Calculated properties

At the LAK on r2SCAN geometries level, an O atom (bonded to 2 In, 1 Ga and 1 Zn; 3.56 Å from the defect) at interstitial H (charge +1; as a hydroxyl; nearest metals Ga at 2.4 Å, Ga at 2.5 Å, In at 2.7 Å, Ga at 2.8 Å and In at 3.5 Å) in low-density a-InGaZnO4 (ρ = 5.53 g/cm³) (remark: such values missed their lab check; a learned potential made the glass) shows a ¹⁷O QCC (C_Q) of -2.17 MHz.